Formula, Space group, Theory, Theoretical E_P at the smallest direct gap [eV]
Ca2ClP, #166, r2SCAN+rVV10, 1.01
Sn3I8Cl12, C2, r2SCAN+rVV10, 0.00
BaS4Ta2, #25, r2SCAN+rVV10, 1.03
vacancy-ordered double perovskite Br6Cs2Ti, -, r²SCAN, 0.00